1. Mg₂Rh₆C [Fm3̄m]: r²SCAN enthalpy of formation -0.29 eV per atom
2. V4Mn2Fe3 [P-3m1]: r²SCAN enthalpy of formation -0.13 eV per atom